First-principles data

formula & symmetry & case & experimental value & theory & remark & result \\
\hline
Ba2La2ZnW2O12 & R-3 & electrons & - & r2SCAN with spin–orbit coupling & The electrons are so heavy that they may hop rather than move in bands, which the calculation assumes & Seebeck coefficient at 300 K (doping 1e+18 per cm³) -749 μV/K; Seebeck coefficient at 300 K (doping 1e+19 per cm³) -551 μV/K; Seebeck coefficient at 300 K (doping 1e+20 per cm³) -352 μV/K; Seebeck coefficient at 300 K (doping 1e+21 per cm³) -154 μV/K \\
Ba$_2$Ag$_2$SeSF$_2$ & P4mm & - & - & r²SCAN & - & static dielectric constant 14.9 \\
In6ReO12 & R-3 & at 300 K & - & r²SCAN & - & frequency below which heat is carried in 100 nm grains (50%) 63 cm-1; frequency below which heat is carried in 100 nm grains (90%) 347 cm-1 \\
BaCaSi & Pnma & electrons & - & r2SCAN with spin–orbit coupling & The undoped crystal's own electrons and holes change the coefficient by 10 μV/K or more up to 10¹⁸ per cm³ at 600 K and up to 10¹⁹ at 900 K, and the second set's often at heavier doping and lower temperature too. Those values hang on the gap, and on giving electrons and holes the same relaxation time. r2SCAN usually makes a gap too narrow. HSE06 gives these bands a gap of 0.68 eV & Seebeck coefficient at 300 K (doping 1e+18 per cm³) -359 μV/K; Seebeck coefficient at 300 K (doping 1e+19 per cm³) -176 μV/K; Seebeck coefficient at 300 K (doping 1e+20 per cm³) -62 μV/K; Seebeck coefficient at 300 K (doping 1e+21 per cm³) -29 μV/K \\
Pb$_2$YSbO$_6$ & C2/c & - & - & r²SCAN & - & rms displacement along one axis at 298 K (Pb) 0.100 Å; rms displacement along one axis at 298 K (Y) 0.070 Å; rms displacement along one axis at 298 K (Sb) 0.058 Å; rms displacement along one axis at 298 K (O) 0.101 Å \\
zircon-type YbPO$_4$ & - & at 300 K & - & r²SCAN & - & cubic forces at classical thermal displacements percent of harmonic 13; four phonon percent of heat carrying phonons scattering 7; tunnelling percent of conductivity 2 \\
SrSi2O5 & Cmce & electrons & - & HSE06 with spin–orbit coupling & - & highest power factor over relaxation time (300 K) 2.8 ×10¹⁰ W/(m K² s); highest power factor over relaxation time (600 K) 8.2 ×10¹⁰ W/(m K² s); highest power factor over relaxation time (900 K) 14 ×10¹⁰ W/(m K² s) \\
CaLaON & P4/mmm & - & - & HSE06 with spin–orbit coupling & - & undoped Seebeck coefficient (a, 600 K) -218 μV/K; undoped Seebeck coefficient (a, 900 K) -154 μV/K; undoped Seebeck coefficient (c, 600 K) -289 μV/K; undoped Seebeck coefficient (c, 900 K) -342 μV/K \\
InPSeS$_3$ & P1 & hole carriers & - & HSE06 with spin–orbit coupling & - & Seebeck coefficient at 600 K (doping 1e+18 per cm³) 603 μV/K; Seebeck coefficient at 600 K (doping 1e+19 per cm³) 407 μV/K; Seebeck coefficient at 600 K (doping 1e+20 per cm³) 229 μV/K; Seebeck coefficient at 600 K (doping 1e+21 per cm³) 121 μV/K \\
Rh$_2$Al$_5$ & P6$_3$/mmc & at 600 K & - & r²SCAN & - & frequency below which heat is carried (50%) 67 cm-1; frequency below which heat is carried (90%) 148 cm-1 \\
Sc2SeO6 & P321 & at 300 K & - & r²SCAN & - & lattice thermal conductivity within one 100 nm grain (a) 3.3 W/(m K); lattice thermal conductivity within one 100 nm grain (b) 3.3 W/(m K); lattice thermal conductivity within one 100 nm grain (c) 4.6 W/(m K) \\
La$_4$FeOS$_6$ & P6$_3$mc & - & - & r²SCAN & has imaginary modes & most imaginary phonon frequency -26 cm-1; highest phonon frequency 401 cm-1; highest longitudinal phonon frequency at gamma 396 cm-1 \\
Ba$_3$Sc$_2$O$_6$ & I4/mmm & hole carriers & - & r2SCAN with spin–orbit coupling & - & highest power factor over relaxation time (with a coefficient of at least 100 microvolt per K, 300 K) 7.4 ×10¹⁰ W/(m K² s) \\
KB$_{21}$H$_{18}$ & C2 & - & - & r²SCAN & - & strongest infrared line 2634 cm-1; strongest infrared line's intensity 326 km/mol; total infrared intensity 4673 km/mol; highest polar longitudinal frequency 2755 cm-1 \\
CaAs$_2$S$_4$ & P1 & - & - & r2SCAN+rVV10 and r2SCAN & signs depend on the cell's orientation & piezoelectric stress coefficient (e31) 1.04 C/m²; piezoelectric stress coefficient (e32) 0.22 C/m²; piezoelectric stress coefficient (e33) 0.48 C/m²; piezoelectric stress coefficient (e34) 0.23 C/m²; piezoelectric stress coefficient (e35) -0.33 C/m²; piezoelectric stress coefficient (e36) -0.22 C/m² \\
SrPtGe$_3$ & I4mm & - & - & PBEsol with spin–orbit coupling & - & plasma energy 4.5 eV; root mean square Fermi speed 0.74 ×10⁶ m/s; states of both spins at Fermi level 0.28 per eV per atom; electron phonon coupling lambda 0.39; transport electron phonon coupling 0.38; phonon energy below which half of the transport coupling lies 14 meV \\
TlMnF4 & C2/c & - & - & r2SCAN+U and HSE06 & - & highest polar longitudinal frequency 674 cm-1 \\
CaAlSiH & P3m1 & - & - & r²SCAN & - & static dielectric constant 20.8 \\
La2AgGaS5 & Cmc21 & at 300 K & - & r²SCAN & - & frequency below which heat is carried in 100 nm grains (50%) 65 cm-1; frequency below which heat is carried in 100 nm grains (90%) 152 cm-1 \\
Sc$_5$Bi$_4$Te & I4/m & - & - & PBEsol with spin–orbit coupling & - & plasma energy 3.1 eV; root mean square Fermi speed 0.53 ×10⁶ m/s; states of both spins at Fermi level 0.34 per eV per atom; electron phonon coupling lambda 0.19; transport electron phonon coupling 0.23; phonon energy below which half of the transport coupling lies 21 meV \\
V$_2$O$_3$ & Iba2 & - & - & r2SCAN+U & - & vibrational free energy (50 K) 72 meV/atom; vibrational free energy (100 K) 72 meV/atom; vibrational free energy (200 K) 66 meV/atom; vibrational free energy (298 K) 54 meV/atom; vibrational free energy (600 K) -18 meV/atom; vibrational free energy (1000 K) -169 meV/atom \\
orthorhombic Sb$_2$Se$_3$ & Pnma & - & electronic permittivity = 13.7 (along a, 300 K, infrared reflectance), refractive index = 4.939 (at 800 nm, crystalline state, ellipsometry) & r2SCAN and r2SCAN+rVV10 & - & electronic permittivity 15.0; ionic permittivity 57.6; refractive index 3.88; birefringence 1.109; reflectance below the gap 0.348; electronic polarisability 27.3 Å³ per formula unit \\
CaAlSiN$_3$ & P2$_1$ & at 600 K & - & r²SCAN & - & median free path (heat carriers) 69 nm; median speed (heat carriers) 5.1 km/s; median lifetime (heat carriers) 9.6 ps \\
HfTiN$_2$ & I4$_1$/amd & - & - & r²SCAN & - & highest phonon energy 78 meV \\
CuGaGeTe$_4$ & I$\bar{4}$ & - & - & r2SCAN+rVV10 and r2SCAN & - & electron Frohlich coupling 0.176; electron polaron binding 3.6 meV; electron polaron mass 0.42 m_e; hole Frohlich coupling 0.162; hole polaron binding 3.3 meV; hole polaron mass 0.32 m_e \\
La$_2$RhIn$_8$ & P4/mmm & - & - & r²SCAN & - & vibrational free energy (50 K) 18 meV/atom; vibrational free energy (100 K) 11 meV/atom; vibrational free energy (200 K) -18 meV/atom; vibrational free energy (298 K) -59 meV/atom; vibrational free energy (600 K) -229 meV/atom; vibrational free energy (1000 K) -514 meV/atom \\
MgGaAlSe$_4$ & I$\bar{4}$ & hole carriers & - & r2SCAN with spin–orbit coupling & - & highest power factor over relaxation time (300 K) 12 ×10¹⁰ W/(m K² s); highest power factor over relaxation time (600 K) 29 ×10¹⁰ W/(m K² s); highest power factor over relaxation time (900 K) 40 ×10¹⁰ W/(m K² s) \\
SiPN$_3$ & Cc & - & - & r²SCAN & - & vibrational free energy (50 K) 118 meV/atom; vibrational free energy (100 K) 117 meV/atom; vibrational free energy (200 K) 114 meV/atom; vibrational free energy (298 K) 107 meV/atom; vibrational free energy (600 K) 58 meV/atom; vibrational free energy (1000 K) -55 meV/atom \\
GaAlS$_3$ & Cmc2$_1$ & - & - & r2SCAN+rVV10 and r2SCAN & - & largest longitudinal e 0.28 C/m²; size of hydrostatic d 1.4 pC/N; largest thickness coupling k2 0.6 %; largest shear thickness coupling k2 1.8 %; largest clamped film e31f 0.32 C/m²; largest harvesting figure 1.1 GPa \\
CuCrSe$_2$ & R3m & at 300 K & - & r²SCAN & - & lattice thermal conductivity within one 100 nm grain (a) 1.9 W/(m K); lattice thermal conductivity within one 100 nm grain (b) 1.9 W/(m K); lattice thermal conductivity within one 100 nm grain (c) 1.4 W/(m K) \\
4H-SnSe2 & P63mc & holes & - & r2SCAN with spin–orbit coupling & The undoped crystal's own electrons and holes change the coefficient by 10 μV/K or more up to 10¹⁸ per cm³ at 600 K and up to 10¹⁹ at 900 K, and the second set's often at heavier doping and lower temperature too. Those values, of which some even have their sign reversed, hang on the gap, and on giving electrons and holes the same relaxation time. r2SCAN usually makes a gap too narrow. HSE06 gives these bands a gap of 1.03 eV & Seebeck coefficient at 300 K (doping 1e+18 per cm³) 625 μV/K; Seebeck coefficient at 300 K (doping 1e+19 per cm³) 427 μV/K; Seebeck coefficient at 300 K (doping 1e+20 per cm³) 236 μV/K; Seebeck coefficient at 300 K (doping 1e+21 per cm³) 83 μV/K \\
Cu$_2$CdSiTe$_2$Se$_2$ & Fmm2 & hole carriers & - & r2SCAN with spin–orbit coupling & The undoped crystal's own electrons and holes change the coefficient by 10 μV/K or more up to 10¹⁸ per cm³ at 600 K and up to 10¹⁹ at 900 K, and the second set's often at heavier doping and lower temperature too. Those values, of which some even have their sign reversed, hang on the gap, and on giving electrons and holes the same relaxation time. r2SCAN usually makes a gap too narrow. HSE06 gives these bands a gap of 1.08 eV & Seebeck coefficient at 900 K (doping 1e+18 per cm³) -103 μV/K; Seebeck coefficient at 900 K (doping 1e+19 per cm³) 391 μV/K; Seebeck coefficient at 900 K (doping 1e+20 per cm³) 308 μV/K; Seebeck coefficient at 900 K (doping 1e+21 per cm³) 154 μV/K \\